Q: What does PET-OMat-S (machine-learned potential) give for Y4Ni6TlInGe8 (I-42m)?
A: The isotropic shear modulus μ (Hill approximation) is 28.23 GPa, the modulus of elasticity (Hill average) is 77.28 GPa, the maximum zone-centre phonon frequency ω_max of the modelled cell is 290.5 cm⁻¹, the E_mix (ref. Y₂Ni₃TlGe₄ and Y₂Ni₃InGe₄, both P4̄m2) is 0.094 meV/atom, the Poisson's ratio from the Hill-averaged bulk and shear moduli is 0.369 and the longitudinal wave speed c_L in a polycrystal is 4.232 km s⁻¹.

Q: What does rigid-ion Morse (force field) give for ZrFe₂SrO₆ (Pmn2₁, orthorhombic) (remark: not the ground state)?
A: The isotropic shear modulus μ (Hill approximation) is 85.11 GPa, the modulus of elasticity (Hill average) is 220.1 GPa, the Poisson's ratio from the Hill-averaged bulk and shear moduli is 0.293, the longitudinal wave speed c_L in a polycrystal is 7.123 km s⁻¹, the polycrystalline shear wave velocity is 3.854 km s⁻¹ and the Θ_D (elastic) is 572.3 K.

Task: estimate the MACE-MPA-0 (machine-learned potential) result for GaFeZr (P6̄2m, hexagonal).
Answer: isotropic shear modulus μ (Hill approximation) 49.34 GPa, modulus of elasticity (Hill average) 130.4 GPa, elastic modulus C11 190.7 GPa, elastic modulus C12 90.41 GPa, elastic modulus C13 100.6 GPa and elastic modulus C33 140.3 GPa

Task: estimate the MACE-MPA-0 (machine-learned potential) result for Rh2In2Sn (P4/mbm).
Answer: isotropic shear modulus μ (Hill approximation) 15.17 GPa, modulus of elasticity (Hill average) 43.43 GPa, elastic modulus C11 107.8 GPa, elastic modulus C12 103.7 GPa, elastic modulus C13 103.8 GPa and elastic modulus C33 120.1 GPa

Task: estimate the DFT-PBEsol result for Al₃B₂P₄As (Cm, monoclinic).
Answer: isotropic shear modulus μ (Hill approximation) 64.41 GPa, modulus of elasticity (Hill average) 160.0 GPa, Poisson's ratio from the Hill-averaged bulk and shear moduli 0.242, Vickers hardness (empirical model) 9.725 GPa and longitudinal wave speed c_L in a polycrystal 7.985 km s⁻¹

Q: What does MACE-MPA-0 (machine-learned potential) give for Pt₁₁PdHf₂Sc₂ (I4/mmm, tetragonal)?
A: The isotropic shear modulus μ (Hill approximation) is 97.65 GPa, the modulus of elasticity (Hill average) is 255.3 GPa, the maximum zone-centre phonon frequency ω_max of the modelled cell is 237.6 cm⁻¹, the E_mix (ref. ScHfPt₆ and ScHfPd₆, both P4/mmm) is -4.298 meV/atom, the Poisson's ratio from the Hill-averaged bulk and shear moduli is 0.307 and the longitudinal wave speed c_L in a polycrystal is 4.520 km s⁻¹.

Task: estimate the PET-OMAD-S (machine-learned potential) result for ZnRh₂Ir (I4/mmm, tetragonal).
Answer: isotropic shear modulus μ (Hill approximation) 133.5 GPa, modulus of elasticity (Hill average) 339.0 GPa, elastic modulus C11 363.5 GPa, elastic modulus C12 182.5 GPa, elastic modulus C13 180.6 GPa and elastic modulus C33 394.9 GPa

Task: estimate the EAM (force field) result for Ta2MoCo9 (P-3m1).
Answer: isotropic shear modulus μ (Hill approximation) 62.99 GPa, modulus of elasticity (Hill average) 170.7 GPa, elastic modulus C11 318.8 GPa, elastic modulus C12 150.1 GPa, elastic modulus C13 120.3 GPa and elastic modulus C33 342.0 GPa

Q: What does MACE-MPA-0 (machine-learned potential) give for Ga₂PtRhCa (P4/nmm, tetragonal)?
A: The isotropic shear modulus μ (Hill approximation) is 24.25 GPa, the modulus of elasticity (Hill average) is 66.41 GPa, the elastic modulus C11 is 110.7 GPa, the elastic modulus C12 is 59.12 GPa, the elastic modulus C13 is 78.11 GPa and the elastic modulus C33 is 116.0 GPa.

Task: estimate the SevenNet-0 (machine-learned potential) result for ordered Pt₃Al₀.₅In₀.₅ (Fm3̄m, cubic).
Answer: isotropic shear modulus μ (Hill approximation) 47.64 GPa, modulus of elasticity (Hill average) 133.3 GPa, elastic modulus C11 266.2 GPa, elastic modulus C12 197.7 GPa, elastic modulus C44 59.42 GPa and maximum zone-centre phonon frequency ω_max of the modelled cell 171.3 cm⁻¹

Task: estimate the Stillinger-Weber (force field) result for Cd4S3Te (Cm).
Answer: isotropic shear modulus μ (Hill approximation) 33.55 GPa, modulus of elasticity (Hill average) 83.89 GPa, Poisson's ratio from the Hill-averaged bulk and shear moduli 0.250, longitudinal wave speed c_L in a polycrystal 4.405 km s⁻¹, polycrystalline shear wave velocity 2.542 km s⁻¹ and Θ_D (elastic) 280.4 K

Q: What does PET-OMat-S (machine-learned potential) give for PtPdCo₃Fe₂ (Cm, monoclinic)?
A: The isotropic shear modulus μ (Hill approximation) is 55.01 GPa, the modulus of elasticity (Hill average) is 145.7 GPa, the maximum zone-centre phonon frequency ω_max of the modelled cell is 238.7 cm⁻¹, the E_mix (ref. Fe₂Co₃Pt₂ and Fe₂Co₃Pd₂, both C2/m) is -1.568 meV/atom, the Poisson's ratio from the Hill-averaged bulk and shear moduli is 0.324 and the longitudinal wave speed c_L in a polycrystal is 4.357 km s⁻¹.

Q: What does PET-OMat-S (machine-learned potential) give for In₅Rh₆Mn (Cmmm, orthorhombic)?
A: The isotropic shear modulus μ (Hill approximation) is 55.08 GPa, the modulus of elasticity (Hill average) is 147.1 GPa, the Poisson's ratio from the Hill-averaged bulk and shear moduli is 0.336, the longitudinal wave speed c_L in a polycrystal is 4.614 km s⁻¹, the polycrystalline shear wave velocity is 2.296 km s⁻¹ and the Θ_D (elastic) is 301.2 K.

Q: What does DFT-PBEsol give for MnBaP₂Se₈ (P3̄, trigonal)?
A: The isotropic shear modulus μ (Hill approximation) is 23.14 GPa, the modulus of elasticity (Hill average) is 55.75 GPa, the elastic modulus C11 is 74.65 GPa, the elastic modulus C12 is 15.68 GPa, the elastic modulus C13 is 15.27 GPa and the elastic modulus C33 is 47.43 GPa.

Task: estimate the MACE-MPA-0 (machine-learned potential) result for NiPt₆Co₅ (Immm, orthorhombic).
Answer: isotropic shear modulus μ (Hill approximation) 105.5 GPa, modulus of elasticity (Hill average) 275.2 GPa, Poisson's ratio from the Hill-averaged bulk and shear moduli 0.303, longitudinal wave speed c_L in a polycrystal 4.899 km s⁻¹, polycrystalline shear wave velocity 2.602 km s⁻¹ and Θ_D (elastic) 363.3 K

Q: What does MACE-MPA-0 (machine-learned potential) give for Lu3Sc3Se4S4 (P-1)?
A: The isotropic shear modulus μ (Hill approximation) is 36.60 GPa, the modulus of elasticity (Hill average) is 88.49 GPa, the maximum zone-centre phonon frequency ω_max of the modelled cell is 295.7 cm⁻¹, the E_mix (ref. Sc₃Se₂S₂ and Lu₃Se₂S₂, both C2/m) is 7.475 meV/atom, the Poisson's ratio from the Hill-averaged bulk and shear moduli is 0.209 and the longitudinal wave speed c_L in a polycrystal is 4.164 km s⁻¹.

Task: estimate the MACE-MPA-0 (machine-learned potential) result for Sn₆Ni₄Ca (I4̄2m, tetragonal).
Answer: isotropic shear modulus μ (Hill approximation) 33.56 GPa, modulus of elasticity (Hill average) 88.31 GPa, elastic modulus C11 131.9 GPa, elastic modulus C12 49.78 GPa, elastic modulus C13 53.24 GPa and elastic modulus C33 143.5 GPa

Task: estimate the DFT-r2SCAN result for SnIn₄Ni₁₅ (P4/mmm, tetragonal) (remark: doubtful).
Answer: isotropic shear modulus μ (Hill approximation) 77.74 GPa, modulus of elasticity (Hill average) 203.2 GPa, elastic modulus C11 237.5 GPa, elastic modulus C12 144.9 GPa, elastic modulus C13 144.1 GPa and elastic modulus C33 236.0 GPa

Q: What does SevenNet-l3i5 (machine-learned potential) give for LiBrF4 (I-4)?
A: The isotropic shear modulus μ (Hill approximation) is 4.66 GPa, the modulus of elasticity (Hill average) is 10.84 GPa, the elastic modulus C11 is 19.05 GPa, the elastic modulus C12 is -7.77 GPa, the elastic modulus C13 is 2.34 GPa and the elastic modulus C33 is 18.52 GPa.

Q: What does PET-OMat-S (machine-learned potential) give for ZnPd₃Mg₂ (P4/mmm, tetragonal)?
A: The isotropic shear modulus μ (Hill approximation) is 41.07 GPa, the modulus of elasticity (Hill average) is 109.1 GPa, the elastic modulus C11 is 149.9 GPa, the elastic modulus C12 is 72.93 GPa, the elastic modulus C13 is 95.76 GPa and the elastic modulus C33 is 124.8 GPa.

Q: What does DFT-r2SCAN give for ordered Ba₀.₅Ca₀.₅As₀.₅P₀.₅ (P3m1, trigonal)?
A: The isotropic shear modulus μ (Hill approximation) is 26.91 GPa, the modulus of elasticity (Hill average) is 67.18 GPa, the E_mix (ref. BaCaAs₂ and BaCaP₂, both P6̄m2) is 8.220 meV/atom, the Poisson's ratio from the Hill-averaged bulk and shear moduli is 0.248, the longitudinal wave speed c_L in a polycrystal is 4.552 km s⁻¹ and the polycrystalline shear wave velocity is 2.634 km s⁻¹.

Task: estimate the PET-OMat-S (machine-learned potential) result for Nb2MoZn (P4/mmm).
Answer: isotropic shear modulus μ (Hill approximation) 58.73 GPa, modulus of elasticity (Hill average) 157.3 GPa, elastic modulus C11 263.5 GPa, elastic modulus C12 126.9 GPa, elastic modulus C13 119.3 GPa and elastic modulus C33 217.8 GPa

Q: What does SevenNet-l3i5+D3(BJ) (machine-learned potential) give for ZrP₂O₆F₂ (P3̄m1, trigonal)?
A: The isotropic shear modulus μ (Hill approximation) is 26.50 GPa, the modulus of elasticity (Hill average) is 63.31 GPa, the elastic modulus C11 is 147.5 GPa, the elastic modulus C12 is 50.92 GPa, the elastic modulus C13 is 14.52 GPa and the elastic modulus C33 is 16.71 GPa.

Task: estimate the DFT-PBEsol result for Ba3MgGe2 (Ibam).
Answer: isotropic shear modulus μ (Hill approximation) 14.77 GPa, modulus of elasticity (Hill average) 37.16 GPa, Poisson's ratio from the Hill-averaged bulk and shear moduli 0.258, longitudinal wave speed c_L in a polycrystal 3.074 km s⁻¹, polycrystalline shear wave velocity 1.755 km s⁻¹ and Θ_D (elastic) 180.0 K